First-principles data

| crystal | symmetry | theory | mean atomic volume [Å³ per atom] |
|---|---|---|---|
| ordered GaSe0.5S0.5 | P-3m1 | r2SCAN+D4 | 23 |